Computed values

At the r2SCAN level, intermetallic La₂PdAg₂ (Amm2, orthorhombic) shows an elastic stiffness C44 of 9.9 GPa, an elastic stiffness C55 of 11.3 GPa and an elastic stiffness C66 of 30.3 GPa. At the r2SCAN+U level, magnesium nickel cobalt oxide (MgNiCo₂O₆) (P-1, triclinic) shows an elastic stiffness C24 of 24.6 GPa, an elastic stiffness C25 of -1.0 GPa, an elastic stiffness C26 of -0.2 GPa, an elastic stiffness C34 of 44.7 GPa, an elastic stiffness C35 of -5.9 GPa and an elastic stiffness C36 of -2.6 GPa. At the r2SCAN level, intermetallic Zr₃Co₂NiAl₃ (P-62m, hexagonal) shows an elastic stiffness C11 of 235 GPa, an elastic stiffness C12 of 72.0 GPa, an elastic stiffness C13 of 124 GPa, an elastic stiffness C33 of 182 GPa and an elastic stiffness C44 of 107 GPa. At the r2SCAN level, Y8RuCu2 (C2/m) shows an elastic stiffness C46 of 7.5 GPa. According to r2SCAN+U, CrO(PO4) (Cc) has an elastic stiffness C11 of 216 GPa, an elastic stiffness C12 of 61.0 GPa, an elastic stiffness C13 of 59.8 GPa, an elastic stiffness C22 of 99.3 GPa, an elastic stiffness C23 of 14.1 GPa and an elastic stiffness C33 of 86.4 GPa. According to r2SCAN, scandium manganese rhodium silicide (Sc₃Mn₂RhSi₃) (Amm2, orthorhombic) has an elastic stiffness C44 of 79.7 GPa, an elastic stiffness C55 of 96.8 GPa and an elastic stiffness C66 of 93.1 GPa. At the r2SCAN+rVV10 level, Tl3VS4 (I-43m) shows an elastic stiffness C11 of 60.6 GPa, an elastic stiffness C12 of 14.7 GPa and an elastic stiffness C44 of 3.9 GPa. According to r2SCAN, intermetallic Ca₂YMg₉ (R-3m, rhombohedral) has an elastic stiffness C11 of 65.3 GPa, an elastic stiffness C12 of 24.8 GPa, an elastic stiffness C13 of 19.2 GPa, an elastic stiffness C33 of 71.6 GPa, an elastic stiffness C44 of 24.4 GPa and an elastic stiffness C14 of 4.2 GPa.